Formula & System & Method & Result \\
\hline
intermediate in the aqueous cleavage of the Si-H bond of Si(GeH3)3-H (a cluster model of SiGe) by NH2O⁻ & 3 further explicit waters, etchant at 1 mol/L, associative path; at this point: adduct & B3LYP-D4/C-PCM & length of the Si–H bond to the leaving group 1.499 Å; length of the new Si-O bond 1.881 Å; new bond–leaving group bond angle 89 degrees \\
second transition state in the aqueous cleavage of the Si-H bond of SiH2(SiH3)-H (a cluster model of silicon) by HF2⁻ with NH4⁺ & 3 further explicit waters, etchant at 1 mol/L, its parts already together, associative path; at this point: Si-H breaks and H transfer & B3LYP-D4/C-PCM & length of the Si–H bond to the leaving group 1.823 Å; magnitude of the imaginary wavenumber 452 cm^-1 \\
the transition state in the aqueous oxidation of the Si-H bond of Si(SiH3)3-H (a cluster model of silicon) by H2O2 & 3 further explicit waters, etchant at 1 mol/L, one-step oxidation; at this point: Si-O forms, H-O forms, Si-H breaks and O-O breaks & B3LYP-D4/C-PCM & length of the Si–H bond to the leaving group 1.550 Å; magnitude of the imaginary wavenumber 555 cm^-1; forming Si–O bond distance 1.874 Å; angle of the bond being formed to the leaving-group bond 63 degrees \\
the first transition state in the aqueous oxidation of the Si-H bond of SiH2(GeH3)-H (a cluster model of SiGe) by ClO⁻ & 3 further explicit waters, etchant at 1 mol/L, multistep oxidation; at this point: Si-O forms & B3LYP-D4/C-PCM & length of the Si–H bond to the leaving group 1.528 Å; magnitude of the imaginary wavenumber 70 cm^-1; forming Si–O bond distance 2.233 Å; angle of the bond being formed to the leaving-group bond 178 degrees \\